Calculated properties

* Ni₂Al₃ [P3̄m1], Si at an interstitial site: r2SCAN relaxation volume (180-site supercell) 6.5 Å³, distance from the defect atom to the nearest Ni atom 2.47 Å
* ScSi [Cmcm], C at an interstitial site: r2SCAN relaxation volume (192-site supercell) 4.9 Å³, distance from the defect atom to the nearest Si atom 2.02 Å, Bader charge of the C defect atom -2.25 e